First-principles data

cleavage of HI* to H* + I* on Mo(110) with a preadsorbed Br adlayer of areal density 6.2 nm⁻², surface cell area 1.12 nm² by RPBE//rev-vdW-DF2 (remark: any barrier to entering the layer is left out; the saddle is mainly another motion than the bond's breaking) → transition-state energy relative to the gas-phase reactant 0.28 eV
dissociation of adsorbed (CH₃)₂NNH₂ into CH₃N(CH₂)NH₂* and H* on Ru(0001) bearing 1.3 2,4-dimethylpentadienyl per nm², 1.59 nm² cell, dmpd: 2,4-dimethylpentadienyl by r2SCAN+rVV10//rev-vdW-DF2 (remark: the same calculation in rev-vdW-DF2 missed its lab check on clean surfaces' barriers; any barrier to entering the layer is left out) → transition-state energy relative to the gas-phase reactant -1.07 eV
reaction SiH₂I₂* → SiH₂I* + I* on Si-terminated NbSi₂(10-12) precovered with 7.8 CH₃ per nm², surface cell area 1.53 nm² by optB88-vdW//rev-vdW-DF2 (remark: the same calculation in rev-vdW-DF2 missed its lab check on clean surfaces' barriers; the saddle has no imaginary mode on a rigid slab; the surface itself rearranges; the layer rearranges into a higher form than its reference, and a lower one may exist; may include a further rebuilding of the surface; any barrier to entering the layer is left out; an earlier saddle may be higher) → transition-state energy relative to the gas-phase reactant 0.35 eV
reaction Al(C2H5)3* → Al(C2H5)2* + C2H5* on Al-terminated γ-TiAl(110) precovered with 3.7 N(CH3)2 per nm², surface cell area 1.37 nm² by RPBE//rev-vdW-DF2 (remark: the barrier may be far too high, as the path may not begin at the reactant's lowest pose; the layer rearranges into a higher form than its reference, and a lower one may exist; getting through the layer probably has a higher barrier) → transition-state energy relative to the gas-phase reactant 2.13 eV
reaction Ru(Me-amd)2(CO)2* → Ru(Me-amd)2(CO)* + CO* on Al-terminated RuAl(100) precovered with 14.9 Al per nm², 1.61 nm² cell, Me-amd: N,N'-dimethylacetamidinate by optB88-vdW//rev-vdW-DF2 (remark: the same calculation in rev-vdW-DF2 missed its lab check on clean surfaces' barriers; the saddle has no imaginary mode on a rigid slab; the surface itself rearranges; the layer is metastable; an earlier saddle may be higher) → transition-state energy relative to the gas-phase reactant -1.82 eV
reaction Co(acac)2* → Co(CH3C(O)CHC(CH2)O)(acac)* + H* on Co/Si-terminated CoSi(100) precovered with 3.8 I per nm², 1.56 nm² cell, acac: acetylacetonate by r2SCAN+rVV10//rev-vdW-DF2 (remark: the same calculation in rev-vdW-DF2 missed its lab check on clean surfaces' barriers; the barrier may be too high, as the path starts above the reactants' lowest state; the search may have missed a lower arrangement of the layer; the slab's lower magnetic state isn't used; may be bound too weakly, as this method favours another spin) → transition-state energy relative to the gas-phase reactant -0.83 eV, change in apparent activation energy relative to the clean surface, both measured from the gas phase 1.42 eV
elementary step SiHCl₃* → SiCl₃* + H* on the Ni/Si-terminated NiSi(111) surface precovered by 0.6 iPr-dad nm⁻², 1.54 nm² cell, iPr-dad: 1,4-diisopropyl-1,4-diazabutadiene by RPBE//rev-vdW-DF2 → transition-state energy relative to the gas-phase reactant 0.64 eV
reaction NiCp(NO)* → Ni(Cp)* + NO* on Al/Ni-terminated NiAl(110) precovered with 10.7 H per nm², surface cell area 0.94 nm² by r2SCAN+rVV10//rev-vdW-DF2 (remark: the same calculation in rev-vdW-DF2 missed its lab check on clean surfaces' barriers; the barrier may be too high, as the path starts above the reactants' lowest state; the layer rearranges into a higher form than its reference, and a lower one may exist) → transition-state energy relative to the gas-phase reactant -1.24 eV, change in apparent activation energy relative to the clean surface, both measured from the gas phase 0.63 eV
reaction SiH₃CH₃* → SiH₂CH₃* + H* on Si-terminated NiSi₂(111) precovered with 7.8 CO per nm², surface cell area 1.15 nm² by RPBE//rev-vdW-DF2 (remark: the layer has a lower arrangement that the search missed; the surface itself rearranges; the layer is metastable) → transition-state energy relative to the gas-phase reactant 1.16 eV
the reaction SiH3Cl* → SiH3* + Cl* on Si-terminated IrSi(011) (axes b < a < c) precovered with 19.1 Ir per nm², 1.57 nm² cell by RPBE//rev-vdW-DF2 (remark: the path may rise further; only an estimate, as no saddle converged; a reactant or product has no intact minimum; further bonds break past the saddle) → transition-state energy relative to the gas-phase reactant 0.37 eV
the reaction H2* → 2 H* on Rh(211) precovered with 2.2 hfac per nm², 1.78 nm² cell, hfac: hexafluoroacetylacetonate by optB88-vdW//rev-vdW-DF2 (remark: the same calculation in rev-vdW-DF2 missed its lab check on clean surfaces' barriers; the search may have missed a lower arrangement of the layer; any barrier to entering the layer is left out) → transition-state energy relative to the gas-phase reactant -0.19 eV
SiH₃N(CH₃)₂* → SiH₂N(CH₃)₂* + H* on Cl-precovered, Si-terminated tetragonal WSi₂(112) (8.0 Cl/nm²), surface cell area 1.24 nm² by r2SCAN+rVV10//rev-vdW-DF2 (remark: the same calculation in rev-vdW-DF2 missed its lab check on clean surfaces' barriers; the layer has a lower arrangement that the search missed; the surface itself rearranges; may include a further rebuilding of the surface) → transition-state energy relative to the gas-phase reactant 1.16 eV
the reaction Si2Cl6* → SiCl2SiCl3* + Cl* on Si-terminated C54-TiSi2(111) precovered with 3.7 N(CH3)2 per nm², 1.36 nm² cell by RPBE//rev-vdW-DF2 (remark: the barrier may be too low, as DFT didn't follow the whole path) → transition-state energy relative to the gas-phase reactant 1.35 eV
MoO₂Br₂* → MoO₂Br* + Br* on H-precovered, Si-terminated tetragonal MoSi₂(112) (7.3 H/nm²), surface cell area 1.24 nm² by r2SCAN+rVV10//rev-vdW-DF2 (remark: the same calculation in rev-vdW-DF2 missed its lab check on clean surfaces' barriers; the saddle has no imaginary mode on a rigid slab; the surface itself rearranges; the layer rearranges into a higher form than its reference, and a lower one may exist) → transition-state energy relative to the gas-phase reactant -2.38 eV, change in apparent activation energy relative to the clean surface, both measured from the gas phase 1.04 eV
the reaction SiH2I2* → SiH2I* + I* on Si/Ti-terminated Ti5Si3(0001) by rev-vdW-DF2 (remark: this method missed its lab check; the program warned about an electronic state; it probably has a faster way to split) → transition-state energy relative to the gas-phase reactant -2.86 eV
reaction SiH₃Cl* → SiH₂Cl* + H* on Si-terminated CoSi₂(111) precovered with 6.3 CH₂CHCH₂ per nm², surface cell area 1.12 nm² by r2SCAN+rVV10//rev-vdW-DF2 (remark: the same calculation in rev-vdW-DF2 missed its lab check on clean surfaces' barriers; the barrier may be too high, as the path starts above the reactants' lowest state; the surface itself rearranges; the layer rearranges into a higher form than its reference, and a lower one may exist; the search may have missed a lower arrangement of the layer; a lower path may have been missed; DFT didn't follow the whole path) → transition-state energy relative to the gas-phase reactant 1.72 eV
reaction Ir(C2H4)2(Cp)* → Ir(cyclo[CCHCHCHCH])(C2H4)2* + H* on Ir(111) precovered with 5.6 CO per nm², surface cell area 1.61 nm² by optB88-vdW//rev-vdW-DF2 (remark: the same calculation in rev-vdW-DF2 missed its lab check on clean surfaces' barriers; any barrier to entering the layer is left out) → transition-state energy relative to the gas-phase reactant -0.66 eV
the reaction Co(tmeda)Cl2* → Co(CH3N(CH3)CH2CHN(CH3)CH3)Cl2* + H* on Co(0001), tmeda: tetramethylethylenediamine by r2SCAN+rVV10//rev-vdW-DF2 (remark: the same calculation in rev-vdW-DF2 missed its lab check; its magnetic state may differ from rev-vdW-DF2's; the barrier may be far too high, as the path may not begin at the reactant's lowest pose; it probably has a faster way to split; further bonds break past the saddle) → transition-state energy relative to the gas-phase reactant 0.03 eV
MoF₆(ads) → MoF₅(ads) + F(ads) on Mo₃Si(110) (Si termination, I precoverage 5.2 nm⁻²), surface cell area 1.35 nm² by r2SCAN+rVV10//rev-vdW-DF2 (remark: the same calculation in rev-vdW-DF2 missed its lab check on clean surfaces' barriers; any barrier to entering the layer is left out) → transition-state energy relative to the gas-phase reactant -1.76 eV
surface reaction C₂H₂(ads) → 2 CH(ads) on Al/Co-terminated CoAl(110) with 4.4 CO per nm² coadsorbed, surface cell area 0.91 nm² by rev-vdW-DF2 (remark: this method missed its lab check on clean surfaces' barriers; any barrier to entering the layer is left out) → transition-state energy relative to the gas-phase reactant -1.19 eV
Al(CH₃)₂Cl(ads) → Al(CH₃)₂(ads) + Cl(ads) on Al₃Ti(110) (Al termination, Br precoverage 8.6 nm⁻²), surface cell area 1.4 nm² by r2SCAN+rVV10//rev-vdW-DF2 (remark: the same calculation in rev-vdW-DF2 missed its lab check on clean surfaces' barriers; the layer has a lower arrangement that the search missed; the surface itself rearranges; counts from the reactant's rearranged layer; the top may be too high, as its layer is in a higher form than the reactant's; may include a further rebuilding of the surface) → transition-state energy relative to the gas-phase reactant 1.18 eV
reaction ScCp3* → ScCp2* + (Cp)* on Al/Sc-terminated Al3Sc(111) precovered with 10.3 Sc per nm², surface cell area 2.03 nm² by r2SCAN+rVV10//rev-vdW-DF2 (remark: the same calculation in rev-vdW-DF2 missed its lab check on clean surfaces' barriers; may include the slab's own magnetism; the program warned about an electronic state; only an estimate, as no saddle converged) → transition-state energy relative to the gas-phase reactant -3.72 eV
the reaction Cu(dmap)2* → Cu(CH3N(CH3)CH2CH(CH2)O)(dmap)* + H* on Al-terminated θ-CuAl2(001) precovered with 5.5 C2H5 per nm², 1.83 nm² cell, dmap: 1-dimethylamino-2-propoxide by RPBE//rev-vdW-DF2 (remark: the surface itself rearranges; the layer rearranges into a higher form than its reference, and a lower one may exist) → transition-state energy relative to the gas-phase reactant 4.52 eV, change in apparent activation energy relative to the clean surface, both measured from the gas phase 5.38 eV
reaction NiCl2* → NiCl* + Cl* on Ni-terminated δ-Ni2Si(100) (axes b < a < c) precovered with 5.7 Cl per nm², surface cell area 1.05 nm² by RPBE//rev-vdW-DF2 (remark: the saddle has no imaginary mode on a rigid slab) → transition-state energy relative to the gas-phase reactant -0.96 eV, change in apparent activation energy relative to the clean surface, both measured from the gas phase 1.56 eV